compound  case  theory  remark  net unpaired spin on all fluorine atoms combined [electrons]  net unpaired spin on all gallium atoms combined [electrons]  net unpaired spin on all nitrogen atoms combined [electrons]
α-GaN  point defect F_N, spin-1/2 center with charge +1, near-Cs symmetry  HSE06 hybrid DFT  this charge is never the stable one  0.14  0.52  0.35